Compound, Symmetry, Method, Remark, Top optical phonon [cm-1]
TaVO4, Cmmm, GGA-PBE, without LO-TO splitting, 694
CoNi2Cu3, Cm, PET-OMat-S (machine-learned potential), without LO-TO splitting, 267